Relaxed structures from a DFT study of these cases:
- a 2-atom Sn cluster on TiN(111), with a full layer of F in the places of the next N
- a single Sn adatom on TiN(111), with a full layer of F in the places of the next N
- a 3-atom Sn cluster on TiN(111), with a full layer of F in the places of the next N
- a 4-atom Sn cluster on TiN(111), with a full layer of F in the places of the next N

They can include metastable forms and reference structures, such as a clean host or a free molecule. Learned potentials proposed many of the starting structures, and made any amorphous part.

A slab (F12N36O12Sn2Ti48, net moment 2 μB), relaxed in r2SCAN+rVV10 with the first 48 atoms held:
110
Lattice="10.3475 0 0 -5.1737 8.9612 0 0 0 27.9" pbc="T T F"
O 1.725 0 2
O 6.898 0 2
O -0.862 1.494 2
O 4.311 1.494 2
O 1.725 2.987 2
O 6.898 2.987 2
O -0.862 4.481 2
O 4.311 4.481 2
O -3.449 5.974 2
O 1.725 5.974 2
O -0.862 7.468 2
O 4.311 7.468 2
Ti 3.449 0 2.95
Ti 8.623 0 2.95
Ti 0.862 1.494 2.95
Ti 6.036 1.494 2.95
Ti -1.725 2.987 2.95
Ti 3.449 2.987 2.95
Ti 0.862 4.481 2.95
Ti 6.036 4.481 2.95
Ti -1.725 5.974 2.95
Ti 3.449 5.974 2.95
Ti -4.312 7.468 2.95
Ti 0.862 7.468 2.95
N 0 0 4.17
N 5.174 0 4.17
N 2.587 1.494 4.17
N 7.761 1.494 4.17
N 0 2.987 4.17
N 5.174 2.987 4.17
N -2.587 4.481 4.17
N 2.587 4.481 4.17
N 0 5.974 4.17
N 5.174 5.974 4.17
N -2.587 7.468 4.17
N 2.587 7.468 4.17
Ti 1.725 0 5.389
Ti 6.898 0 5.389
Ti -0.862 1.494 5.389
Ti 4.311 1.494 5.389
Ti 1.725 2.987 5.389
Ti 6.898 2.987 5.389
Ti -0.862 4.481 5.389
Ti 4.311 4.481 5.389
Ti -3.449 5.974 5.389
Ti 1.725 5.974 5.389
Ti -0.862 7.468 5.389
Ti 4.311 7.468 5.389
N 8.622 0.002 6.623
N 0.863 1.494 6.629
N 6.038 1.494 6.624
N 3.448 2.989 6.624
N 8.622 2.986 6.623
N 0.864 4.481 6.624
N 6.036 4.481 6.629
N -1.726 5.976 6.624
N 3.448 5.973 6.623
N -4.309 7.468 6.624
N 0.862 7.468 6.63
N -1.726 8.96 6.623
Ti 5.17 0.007 7.873
Ti 2.595 1.494 7.875
Ti 7.761 1.493 7.873
Ti -0.005 2.994 7.874
Ti 5.169 2.981 7.873
Ti -2.579 4.48 7.873
Ti 2.587 4.482 7.872
Ti -0.004 5.968 7.876
Ti 5.17 5.981 7.875
Ti -2.585 7.468 7.872
Ti 2.595 7.468 7.873
Ti 5.171 8.954 7.873
N 6.902 0.006 9.093
N 4.311 1.493 9.056
N 9.478 1.496 9.089
N 1.728 2.993 9.093
N 6.903 2.982 9.089
N -0.862 4.481 9.054
N 4.305 4.479 9.089
N -3.446 5.981 9.093
N 1.729 5.968 9.091
N -0.87 7.469 9.09
N 4.311 7.468 9.056
N -3.447 8.956 9.089
Ti 3.459 0.027 10.17
Ti 0.86 1.492 10.17
Ti 6.007 1.5 10.169
Ti -1.707 3.017 10.173
Ti 3.467 2.961 10.174
Ti 0.83 4.481 10.173
Ti 6.035 4.479 10.17
Ti -1.708 5.946 10.173
Ti 3.469 5.995 10.17
Ti 0.859 7.464 10.164
Ti 6.004 7.47 10.174
Ti 3.47 8.94 10.169
F 0.001 0.009 11.439
F 2.576 1.494 11.431
F 7.761 1.494 11.388
F 0.005 2.98 11.435
F 5.181 2.993 11.438
F 2.586 4.482 11.388
F 7.752 4.481 11.434
F 0.005 5.983 11.439
F 5.18 5.966 11.432
F -2.585 7.468 11.388
F 2.58 7.468 11.436
F 0.003 8.955 11.437
Sn 2.392 7.337 14.553
Sn 0.015 8.744 14.559

A slab (F12N36O12Sn2Ti48, net moment 2 μB), relaxed in r2SCAN+rVV10 with the first 48 atoms held:
110
Lattice="10.3475 0 0 -5.1737 8.9612 0 0 0 27.9" pbc="T T F"
O 1.725 0 2
O 6.898 0 2
O -0.862 1.494 2
O 4.311 1.494 2
O 1.725 2.987 2
O 6.898 2.987 2
O -0.862 4.481 2
O 4.311 4.481 2
O -3.449 5.974 2
O 1.725 5.974 2
O -0.862 7.468 2
O 4.311 7.468 2
Ti 3.449 0 2.95
Ti 8.623 0 2.95
Ti 0.862 1.494 2.95
Ti 6.036 1.494 2.95
Ti -1.725 2.987 2.95
Ti 3.449 2.987 2.95
Ti 0.862 4.481 2.95
Ti 6.036 4.481 2.95
Ti -1.725 5.974 2.95
Ti 3.449 5.974 2.95
Ti -4.312 7.468 2.95
Ti 0.862 7.468 2.95
N 0 0 4.17
N 5.174 0 4.17
N 2.587 1.494 4.17
N 7.761 1.494 4.17
N 0 2.987 4.17
N 5.174 2.987 4.17
N -2.587 4.481 4.17
N 2.587 4.481 4.17
N 0 5.974 4.17
N 5.174 5.974 4.17
N -2.587 7.468 4.17
N 2.587 7.468 4.17
Ti 1.725 0 5.389
Ti 6.898 0 5.389
Ti -0.862 1.494 5.389
Ti 4.311 1.494 5.389
Ti 1.725 2.987 5.389
Ti 6.898 2.987 5.389
Ti -0.862 4.481 5.389
Ti 4.311 4.481 5.389
Ti -3.449 5.974 5.389
Ti 1.725 5.974 5.389
Ti -0.862 7.468 5.389
Ti 4.311 7.468 5.389
N 3.451 0 6.624
N 8.623 0 6.628
N 0.862 1.495 6.624
N 6.035 1.492 6.623
N -1.723 2.987 6.624
N 3.449 2.988 6.628
N 0.862 4.479 6.623
N 6.035 4.482 6.624
N -1.724 5.974 6.628
N 3.451 5.974 6.624
N 0.861 7.469 6.624
N 6.035 7.467 6.623
Ti 0.007 -0.001 7.874
Ti 5.175 0.001 7.873
Ti 2.584 1.488 7.874
Ti 7.757 1.499 7.874
Ti 0 2.987 7.872
Ti 5.181 2.988 7.874
Ti 2.583 4.486 7.875
Ti 7.758 4.476 7.874
Ti 0.007 5.973 7.875
Ti 5.174 5.976 7.873
Ti -2.59 7.474 7.874
Ti 2.584 7.462 7.874
N 1.724 0 9.061
N 6.892 0.001 9.088
N -0.86 1.498 9.091
N 4.313 1.489 9.086
N 1.719 2.989 9.088
N 6.899 2.986 9.061
N -0.858 4.476 9.087
N 4.314 4.487 9.091
N 1.724 5.974 9.062
N 6.894 5.973 9.086
N -0.858 7.473 9.091
N 4.316 7.463 9.088
Ti 3.423 0.001 10.171
Ti 0.879 1.476 10.169
Ti 6.042 1.517 10.169
Ti 3.449 2.986 10.169
Ti 8.6 2.993 10.169
Ti 0.875 4.501 10.173
Ti 6.051 4.458 10.172
Ti -1.725 5.973 10.169
Ti 3.424 5.978 10.173
Ti 0.878 7.447 10.173
Ti -4.294 7.485 10.169
Ti 3.446 8.956 10.165
F 5.175 0 11.393
F 2.59 1.5 11.433
F 7.761 1.49 11.43
F -0.001 2.984 11.398
F 5.165 2.989 11.428
F -2.582 4.485 11.435
F 2.592 4.474 11.431
F -0.008 5.975 11.43
F 5.174 5.975 11.392
F -2.579 7.46 11.427
F 2.593 7.479 11.442
F 5.169 8.96 11.432
Sn 9.902 0.089 14.624
Sn 7.494 1.438 14.584

A slab (F12N36O12Sn2Ti48, net moment 2 μB), relaxed in r2SCAN+rVV10 with the first 48 atoms held:
110
Lattice="10.3475 0 0 -5.1737 8.9612 0 0 0 27.9" pbc="T T F"
O 1.725 0 2
O 6.898 0 2
O -0.862 1.494 2
O 4.311 1.494 2
O 1.725 2.987 2
O 6.898 2.987 2
O -0.862 4.481 2
O 4.311 4.481 2
O -3.449 5.974 2
O 1.725 5.974 2
O -0.862 7.468 2
O 4.311 7.468 2
Ti 3.449 0 2.95
Ti 8.623 0 2.95
Ti 0.862 1.494 2.95
Ti 6.036 1.494 2.95
Ti -1.725 2.987 2.95
Ti 3.449 2.987 2.95
Ti 0.862 4.481 2.95
Ti 6.036 4.481 2.95
Ti -1.725 5.974 2.95
Ti 3.449 5.974 2.95
Ti -4.312 7.468 2.95
Ti 0.862 7.468 2.95
N 0 0 4.17
N 5.174 0 4.17
N 2.587 1.494 4.17
N 7.761 1.494 4.17
N 0 2.987 4.17
N 5.174 2.987 4.17
N -2.587 4.481 4.17
N 2.587 4.481 4.17
N 0 5.974 4.17
N 5.174 5.974 4.17
N -2.587 7.468 4.17
N 2.587 7.468 4.17
Ti 1.725 0 5.389
Ti 6.898 0 5.389
Ti -0.862 1.494 5.389
Ti 4.311 1.494 5.389
Ti 1.725 2.987 5.389
Ti 6.898 2.987 5.389
Ti -0.862 4.481 5.389
Ti 4.311 4.481 5.389
Ti -3.449 5.974 5.389
Ti 1.725 5.974 5.389
Ti -0.862 7.468 5.389
Ti 4.311 7.468 5.389
N 3.45 0 6.624
N 8.623 0.001 6.626
N 0.862 1.494 6.625
N 6.036 1.493 6.623
N -1.724 2.987 6.624
N 3.449 2.988 6.626
N 0.862 4.48 6.623
N 6.035 4.481 6.625
N -1.725 5.974 6.626
N 3.45 5.974 6.624
N -4.312 7.467 6.623
N 0.862 7.469 6.625
Ti 5.174 0.001 7.874
Ti 2.586 1.491 7.875
Ti 7.759 1.496 7.875
Ti 0 2.989 7.872
Ti 5.176 2.985 7.873
Ti 2.584 4.484 7.875
Ti 7.759 4.478 7.875
Ti 0.002 5.974 7.874
Ti 5.174 5.975 7.874
Ti -2.588 7.47 7.872
Ti 2.587 7.466 7.873
Ti -5.17 8.96 7.875
N 6.895 0.001 9.086
N -0.862 1.495 9.087
N 4.314 1.492 9.082
N 1.723 2.988 9.084
N 6.9 2.988 9.071
N -0.86 4.478 9.08
N 4.312 4.483 9.087
N 1.725 5.971 9.071
N 6.896 5.976 9.086
N -0.862 7.471 9.089
N 4.311 7.466 9.08
N -3.45 8.959 9.074
Ti 3.436 0.009 10.166
Ti 0.868 1.486 10.17
Ti 6.043 1.511 10.168
Ti 3.45 2.984 10.169
Ti 8.614 2.992 10.171
Ti 0.865 4.488 10.17
Ti 6.043 4.471 10.171
Ti -1.721 5.964 10.165
Ti 3.438 5.98 10.171
Ti -4.317 7.475 10.167
Ti 0.875 7.453 10.166
Ti 3.449 8.956 10.171
F -0.001 0.002 11.427
F 5.178 0.001 11.411
F 2.587 1.498 11.432
F 7.764 1.492 11.42
F 0.001 2.986 11.41
F 5.17 2.987 11.429
F -2.584 4.486 11.431
F 2.589 4.477 11.421
F -0.003 5.975 11.428
F 5.173 5.972 11.408
F -2.588 7.462 11.424
F 2.584 7.47 11.432
Sn 4.985 0.133 14.535
Sn -2.605 7.755 14.544

A slab (F12N36O12Sn2Ti48, net moment 2.1 μB), relaxed in RPBE with the first 48 atoms held:
110
Lattice="10.3475 0 0 -5.1737 8.9612 0 0 0 27.9" pbc="T T F"
O 1.725 0 2
O 6.898 0 2
O -0.862 1.494 2
O 4.311 1.494 2
O 1.725 2.987 2
O 6.898 2.987 2
O -0.862 4.481 2
O 4.311 4.481 2
O -3.449 5.974 2
O 1.725 5.974 2
O -0.862 7.468 2
O 4.311 7.468 2
Ti 3.449 0 2.95
Ti 8.623 0 2.95
Ti 0.862 1.494 2.95
Ti 6.036 1.494 2.95
Ti -1.725 2.987 2.95
Ti 3.449 2.987 2.95
Ti 0.862 4.481 2.95
Ti 6.036 4.481 2.95
Ti -1.725 5.974 2.95
Ti 3.449 5.974 2.95
Ti -4.312 7.468 2.95
Ti 0.862 7.468 2.95
N 0 0 4.17
N 5.174 0 4.17
N 2.587 1.494 4.17
N 7.761 1.494 4.17
N 0 2.987 4.17
N 5.174 2.987 4.17
N -2.587 4.481 4.17
N 2.587 4.481 4.17
N 0 5.974 4.17
N 5.174 5.974 4.17
N -2.587 7.468 4.17
N 2.587 7.468 4.17
Ti 1.725 0 5.389
Ti 6.898 0 5.389
Ti -0.862 1.494 5.389
Ti 4.311 1.494 5.389
Ti 1.725 2.987 5.389
Ti 6.898 2.987 5.389
Ti -0.862 4.481 5.389
Ti 4.311 4.481 5.389
Ti -3.449 5.974 5.389
Ti 1.725 5.974 5.389
Ti -0.862 7.468 5.389
Ti 4.311 7.468 5.389
N 3.45 0 6.659
N 8.623 0.001 6.661
N 0.862 1.494 6.659
N 6.036 1.493 6.658
N -1.724 2.987 6.659
N 3.449 2.988 6.661
N 0.862 4.48 6.658
N 6.035 4.481 6.659
N -1.725 5.975 6.661
N 3.45 5.974 6.659
N -4.312 7.467 6.658
N 0.862 7.469 6.659
Ti 5.173 0.001 7.926
Ti 2.586 1.491 7.924
Ti 7.759 1.496 7.925
Ti 0 2.989 7.924
Ti 5.176 2.985 7.923
Ti 2.584 4.484 7.925
Ti 7.759 4.478 7.925
Ti 0.002 5.974 7.924
Ti 5.174 5.976 7.925
Ti -2.588 7.471 7.923
Ti 2.587 7.466 7.923
Ti -5.17 8.96 7.925
N 6.898 2.986 9.149
N 1.725 5.974 9.149
N 1.725 -0.001 9.15
N 6.896 0.001 9.164
N -0.862 1.496 9.166
N 4.313 1.491 9.16
N 1.723 2.988 9.163
N -0.861 4.479 9.159
N 4.312 4.483 9.166
N 6.896 5.975 9.164
N -0.862 7.47 9.167
N 4.313 7.466 9.159
Ti 3.437 0.006 10.268
Ti 0.87 1.485 10.268
Ti 6.04 1.507 10.268
Ti 3.45 2.983 10.268
Ti 8.612 2.992 10.269
Ti 0.864 4.49 10.268
Ti 6.043 4.47 10.269
Ti -1.723 5.968 10.268
Ti 3.438 5.981 10.269
Ti -4.311 7.478 10.268
Ti 0.872 7.456 10.268
Ti 3.45 8.956 10.268
F 5.174 0 11.568
F 10.345 0.001 11.583
F 2.588 1.496 11.588
F 7.762 1.492 11.577
F 0 2.986 11.565
F 5.171 2.988 11.585
F -2.586 4.485 11.587
F 2.588 4.478 11.577
F -0.003 5.976 11.585
F 5.174 5.974 11.564
F -2.586 7.466 11.582
F 2.586 7.47 11.588
Sn -2.543 7.569 15.575
Sn -0.085 8.95 15.571

A slab (F12N36O12Sn2Ti48, net moment 2 μB), relaxed in PBEsol with the first 48 atoms held:
110
Lattice="10.3475 0 0 -5.1737 8.9612 0 0 0 27.9" pbc="T T F"
O 1.725 0 2
O 6.898 0 2
O -0.862 1.494 2
O 4.311 1.494 2
O 1.725 2.987 2
O 6.898 2.987 2
O -0.862 4.481 2
O 4.311 4.481 2
O -3.449 5.974 2
O 1.725 5.974 2
O -0.862 7.468 2
O 4.311 7.468 2
Ti 3.449 0 2.95
Ti 8.623 0 2.95
Ti 0.862 1.494 2.95
Ti 6.036 1.494 2.95
Ti -1.725 2.987 2.95
Ti 3.449 2.987 2.95
Ti 0.862 4.481 2.95
Ti 6.036 4.481 2.95
Ti -1.725 5.974 2.95
Ti 3.449 5.974 2.95
Ti -4.312 7.468 2.95
Ti 0.862 7.468 2.95
N 0 0 4.17
N 5.174 0 4.17
N 2.587 1.494 4.17
N 7.761 1.494 4.17
N 0 2.987 4.17
N 5.174 2.987 4.17
N -2.587 4.481 4.17
N 2.587 4.481 4.17
N 0 5.974 4.17
N 5.174 5.974 4.17
N -2.587 7.468 4.17
N 2.587 7.468 4.17
Ti 1.725 0 5.389
Ti 6.898 0 5.389
Ti -0.862 1.494 5.389
Ti 4.311 1.494 5.389
Ti 1.725 2.987 5.389
Ti 6.898 2.987 5.389
Ti -0.862 4.481 5.389
Ti 4.311 4.481 5.389
Ti -3.449 5.974 5.389
Ti 1.725 5.974 5.389
Ti -0.862 7.468 5.389
Ti 4.311 7.468 5.389
N 3.45 0 6.612
N 8.623 0.001 6.614
N 0.862 1.494 6.613
N 6.036 1.493 6.611
N -1.724 2.987 6.612
N 3.449 2.988 6.614
N 0.862 4.48 6.611
N 6.035 4.481 6.613
N -1.725 5.974 6.614
N 3.45 5.974 6.612
N -4.311 7.467 6.611
N 0.862 7.469 6.612
Ti 5.173 0.001 7.85
Ti 7.759 1.495 7.85
Ti 0 2.99 7.848
Ti 5.176 2.985 7.849
Ti 0.002 5.974 7.85
Ti 5.174 5.975 7.85
Ti -2.588 7.47 7.848
Ti 2.588 7.466 7.848
Ti 2.586 1.491 7.851
Ti 2.584 4.484 7.85
Ti 7.759 4.478 7.85
Ti -5.169 8.96 7.851
N 6.899 2.987 9.041
N -0.86 4.479 9.049
N 1.725 5.973 9.041
N 4.312 7.466 9.049
N -3.449 8.96 9.044
N 6.896 0.001 9.055
N -0.862 1.495 9.056
N 4.314 1.491 9.051
N 1.723 2.988 9.053
N 4.312 4.483 9.056
N -3.451 5.975 9.054
N -0.862 7.47 9.058
Ti 3.437 0.008 10.123
Ti 0.869 1.486 10.125
Ti 6.042 1.509 10.124
Ti 3.45 2.984 10.125
Ti 8.614 2.992 10.126
Ti 0.864 4.488 10.125
Ti 6.043 4.471 10.126
Ti -1.722 5.966 10.123
Ti 3.439 5.98 10.126
Ti -4.315 7.475 10.124
Ti 0.873 7.454 10.123
Ti 3.449 8.956 10.126
F 0 0.001 11.386
F 5.178 0.001 11.381
F 2.587 1.496 11.392
F 7.764 1.492 11.379
F 0.001 2.986 11.37
F 5.17 2.986 11.387
F -2.585 4.485 11.388
F 2.588 4.478 11.379
F -0.002 5.975 11.387
F 5.173 5.973 11.369
F -2.589 7.463 11.392
F 2.585 7.47 11.39
Sn 4.958 0.175 14.57
Sn -2.63 7.795 14.578

A slab (F12N36O12Sn3Ti48, net moment 2 μB), relaxed in r2SCAN+rVV10 with the first 48 atoms held:
111
Lattice="10.3475 0 0 -5.1737 8.9612 0 0 0 27.9" pbc="T T F"
O 1.725 0 2
O 6.898 0 2
O -0.862 1.494 2
O 4.311 1.494 2
O 1.725 2.987 2
O 6.898 2.987 2
O -0.862 4.481 2
O 4.311 4.481 2
O -3.449 5.974 2
O 1.725 5.974 2
O -0.862 7.468 2
O 4.311 7.468 2
Ti 3.449 0 2.95
Ti 8.623 0 2.95
Ti 0.862 1.494 2.95
Ti 6.036 1.494 2.95
Ti -1.725 2.987 2.95
Ti 3.449 2.987 2.95
Ti 0.862 4.481 2.95
Ti 6.036 4.481 2.95
Ti -1.725 5.974 2.95
Ti 3.449 5.974 2.95
Ti -4.312 7.468 2.95
Ti 0.862 7.468 2.95
N 0 0 4.17
N 5.174 0 4.17
N 2.587 1.494 4.17
N 7.761 1.494 4.17
N 0 2.987 4.17
N 5.174 2.987 4.17
N -2.587 4.481 4.17
N 2.587 4.481 4.17
N 0 5.974 4.17
N 5.174 5.974 4.17
N -2.587 7.468 4.17
N 2.587 7.468 4.17
Ti 1.725 0 5.389
Ti 6.898 0 5.389
Ti -0.862 1.494 5.389
Ti 4.311 1.494 5.389
Ti 1.725 2.987 5.389
Ti 6.898 2.987 5.389
Ti -0.862 4.481 5.389
Ti 4.311 4.481 5.389
Ti -3.449 5.974 5.389
Ti 1.725 5.974 5.389
Ti -0.862 7.468 5.389
Ti 4.311 7.468 5.389
N 8.622 0.002 6.624
N 0.863 1.494 6.63
N 6.038 1.493 6.624
N 3.448 2.99 6.624
N 8.622 2.986 6.623
N 0.865 4.481 6.624
N 6.036 4.481 6.63
N -1.726 5.976 6.624
N 3.448 5.972 6.623
N -4.309 7.468 6.624
N 0.862 7.468 6.63
N -1.725 8.959 6.623
Ti 5.169 0.007 7.876
Ti 2.596 1.493 7.873
Ti 7.761 1.494 7.871
Ti -0.005 2.994 7.873
Ti 5.17 2.98 7.873
Ti -2.578 4.48 7.876
Ti 2.587 4.482 7.875
Ti -0.004 5.967 7.874
Ti 5.169 5.982 7.874
Ti -2.586 7.468 7.871
Ti 2.596 7.467 7.874
Ti 5.17 8.954 7.876
N 6.902 0.006 9.094
N 4.312 1.491 9.052
N 9.478 1.495 9.091
N 1.729 2.994 9.093
N 6.903 2.979 9.09
N -0.865 4.48 9.051
N 4.303 4.482 9.093
N -3.445 5.981 9.094
N 1.729 5.967 9.092
N -0.871 7.468 9.091
N 4.312 7.468 9.053
N -3.444 8.956 9.089
Ti 3.465 0.029 10.173
Ti 0.862 1.493 10.169
Ti 6.001 1.497 10.174
Ti -1.708 3.016 10.173
Ti 3.471 2.953 10.171
Ti 0.821 4.483 10.171
Ti 6.036 4.476 10.168
Ti -1.704 5.946 10.174
Ti 3.467 6.006 10.174
Ti 0.86 7.464 10.169
Ti 6.004 7.473 10.17
Ti 3.468 8.934 10.172
F 0.005 0.009 11.438
F 2.577 1.494 11.437
F 7.761 1.493 11.383
F 0.004 2.978 11.434
F 5.18 2.995 11.442
F 2.579 4.473 11.371
F 7.749 4.481 11.434
F 0.006 5.983 11.443
F 5.191 5.97 11.429
F -2.587 7.468 11.383
F 2.574 7.477 11.435
F 0.006 8.952 11.433
Sn 2.399 3.993 14.614
Sn 4.985 5.168 14.724
Sn 2.691 6.813 14.809

A slab (F12N36O12Sn3Ti48, net moment 2 μB), relaxed in r2SCAN+rVV10 with the first 48 atoms held:
111
Lattice="10.3475 0 0 -5.1737 8.9612 0 0 0 27.9" pbc="T T F"
O 1.725 0 2
O 6.898 0 2
O -0.862 1.494 2
O 4.311 1.494 2
O 1.725 2.987 2
O 6.898 2.987 2
O -0.862 4.481 2
O 4.311 4.481 2
O -3.449 5.974 2
O 1.725 5.974 2
O -0.862 7.468 2
O 4.311 7.468 2
Ti 3.449 0 2.95
Ti 8.623 0 2.95
Ti 0.862 1.494 2.95
Ti 6.036 1.494 2.95
Ti -1.725 2.987 2.95
Ti 3.449 2.987 2.95
Ti 0.862 4.481 2.95
Ti 6.036 4.481 2.95
Ti -1.725 5.974 2.95
Ti 3.449 5.974 2.95
Ti -4.312 7.468 2.95
Ti 0.862 7.468 2.95
N 0 0 4.17
N 5.174 0 4.17
N 2.587 1.494 4.17
N 7.761 1.494 4.17
N 0 2.987 4.17
N 5.174 2.987 4.17
N -2.587 4.481 4.17
N 2.587 4.481 4.17
N 0 5.974 4.17
N 5.174 5.974 4.17
N -2.587 7.468 4.17
N 2.587 7.468 4.17
Ti 1.725 0 5.389
Ti 6.898 0 5.389
Ti -0.862 1.494 5.389
Ti 4.311 1.494 5.389
Ti 1.725 2.987 5.389
Ti 6.898 2.987 5.389
Ti -0.862 4.481 5.389
Ti 4.311 4.481 5.389
Ti -3.449 5.974 5.389
Ti 1.725 5.974 5.389
Ti -0.862 7.468 5.389
Ti 4.311 7.468 5.389
N 3.448 0.002 6.624
N 0.864 1.494 6.623
N 6.036 1.494 6.628
N -1.726 2.989 6.625
N 3.449 2.986 6.624
N 0.862 4.481 6.628
N 6.037 4.48 6.623
N -1.725 5.973 6.624
N 3.449 5.976 6.625
N -4.312 7.468 6.628
N 0.864 7.468 6.623
N 3.449 8.96 6.623
Ti -0.003 0.007 7.873
Ti 2.585 1.495 7.872
Ti 7.766 1.492 7.874
Ti -0.001 2.981 7.875
Ti 5.171 2.994 7.875
Ti -2.589 4.482 7.873
Ti 2.593 4.479 7.874
Ti -0.003 5.981 7.874
Ti 5.173 5.968 7.874
Ti -2.581 7.466 7.875
Ti 2.585 7.47 7.873
Ti -0.002 8.955 7.873
N 1.727 0.007 9.088
N -0.861 1.491 9.061
N 4.306 1.495 9.092
N 1.726 2.982 9.084
N 6.9 2.992 9.09
N -0.868 4.481 9.092
N 4.312 4.48 9.063
N -3.447 5.969 9.086
N 1.724 5.98 9.089
N -0.861 7.468 9.061
N 4.307 7.468 9.091
N 1.728 8.955 9.084
Ti 8.63 0.024 10.172
Ti 0.839 1.498 10.172
Ti 6.042 1.486 10.168
Ti 3.452 3.011 10.17
Ti 8.636 2.96 10.17
Ti 0.867 4.476 10.17
Ti 6.013 4.485 10.172
Ti -1.716 6.001 10.17
Ti 3.456 5.951 10.169
Ti -4.305 7.468 10.166
Ti 0.839 7.473 10.173
Ti -1.712 8.939 10.172
F 5.176 0.008 11.433
F 2.588 1.494 11.394
F 7.754 1.495 11.438
F 0.001 2.994 11.433
F 5.171 2.971 11.419
F -2.577 4.479 11.389
F 2.579 4.482 11.439
F 0.003 5.968 11.424
F 5.171 5.993 11.425
F -2.594 7.47 11.437
F 2.587 7.467 11.393
F -5.17 8.954 11.426
Sn -2.799 5.14 14.683
Sn 4.756 5.619 14.693
Sn 5.736 2.959 14.791

A slab (F12N36O12Sn3Ti48, net moment 2 μB), relaxed in r2SCAN+rVV10 with the first 48 atoms held:
111
Lattice="10.3475 0 0 -5.1737 8.9612 0 0 0 27.9" pbc="T T F"
O 1.725 0 2
O 6.898 0 2
O -0.862 1.494 2
O 4.311 1.494 2
O 1.725 2.987 2
O 6.898 2.987 2
O -0.862 4.481 2
O 4.311 4.481 2
O -3.449 5.974 2
O 1.725 5.974 2
O -0.862 7.468 2
O 4.311 7.468 2
Ti 3.449 0 2.95
Ti 8.623 0 2.95
Ti 0.862 1.494 2.95
Ti 6.036 1.494 2.95
Ti -1.725 2.987 2.95
Ti 3.449 2.987 2.95
Ti 0.862 4.481 2.95
Ti 6.036 4.481 2.95
Ti -1.725 5.974 2.95
Ti 3.449 5.974 2.95
Ti -4.312 7.468 2.95
Ti 0.862 7.468 2.95
N 0 0 4.17
N 5.174 0 4.17
N 2.587 1.494 4.17
N 7.761 1.494 4.17
N 0 2.987 4.17
N 5.174 2.987 4.17
N -2.587 4.481 4.17
N 2.587 4.481 4.17
N 0 5.974 4.17
N 5.174 5.974 4.17
N -2.587 7.468 4.17
N 2.587 7.468 4.17
Ti 1.725 0 5.389
Ti 6.898 0 5.389
Ti -0.862 1.494 5.389
Ti 4.311 1.494 5.389
Ti 1.725 2.987 5.389
Ti 6.898 2.987 5.389
Ti -0.862 4.481 5.389
Ti 4.311 4.481 5.389
Ti -3.449 5.974 5.389
Ti 1.725 5.974 5.389
Ti -0.862 7.468 5.389
Ti 4.311 7.468 5.389
N 3.449 -0.001 6.623
N 8.622 0.001 6.624
N 0.863 1.494 6.628
N 6.037 1.494 6.624
N -1.725 2.986 6.623
N 3.448 2.988 6.624
N 0.864 4.48 6.624
N 6.036 4.481 6.628
N -1.726 5.975 6.624
N 3.449 5.973 6.623
N -4.31 7.467 6.624
N 0.862 7.468 6.627
Ti 5.17 0.005 7.874
Ti 2.592 1.492 7.874
Ti 7.761 1.496 7.873
Ti -0.004 2.992 7.874
Ti 5.172 2.983 7.875
Ti -2.582 4.479 7.875
Ti 2.587 4.483 7.874
Ti -0.002 5.97 7.873
Ti 5.17 5.979 7.874
Ti -2.587 7.47 7.873
Ti 2.592 7.466 7.873
Ti 5.172 8.957 7.874
N 6.9 0.004 9.091
N 4.311 1.492 9.066
N 9.481 1.497 9.085
N 1.726 2.991 9.092
N 6.902 2.983 9.085
N -0.862 4.48 9.065
N 4.308 4.481 9.087
N -3.447 5.978 9.091
N 1.728 5.97 9.084
N -0.869 7.469 9.085
N 4.311 7.466 9.065
N -3.447 8.958 9.084
Ti 3.454 0.017 10.17
Ti 0.861 1.488 10.17
Ti 6.015 1.501 10.172
Ti -1.716 3.006 10.17
Ti 3.464 2.969 10.172
Ti 0.841 4.487 10.171
Ti 6.035 4.474 10.17
Ti -1.71 5.958 10.171
Ti 3.459 5.988 10.17
Ti 0.858 7.461 10.165
Ti 6.016 7.474 10.171
Ti 3.466 8.947 10.167
F 0.001 0.005 11.436
F 2.58 1.495 11.428
F 7.766 1.494 11.396
F 0.004 2.983 11.424
F 5.176 2.993 11.435
F 2.584 4.478 11.396
F 7.755 4.483 11.428
F 0.004 5.981 11.437
F 5.181 5.971 11.424
F -2.587 7.467 11.398
F 2.579 7.474 11.421
F 0 8.953 11.422
Sn 6.82 0.175 14.611
Sn 3.002 6.638 14.623
Sn 2.366 7.918 17.064
